Simulation summary

NaVWCl$_6$ [No. 149] | r2SCAN+U | total magnetic moment per atom 0.67 μB/atom
SrOs$_3$Ir$_3$As$_4$ [No. 187] | DFT-PBE | total magnetic moment per atom 0.00 μB/atom